Computed values

sapphire (aluminium oxide), substitutional C on the O site complexed with a H interstitial, charge -1, C1 symmetry, atom: the defect's H, with 1 C and 1 Al as neighbours by DFT (r2SCAN) → largest principal self-force constant with all other atoms frozen 35.6 eV/Å², self-force constant along the middle principal axis with the rest of the lattice frozen 4.84 eV/Å², on-site force constant along the softest direction (all other atoms fixed) 2.53 eV/Å², ΔZPE (H − D, harmonic approximation) 90 meV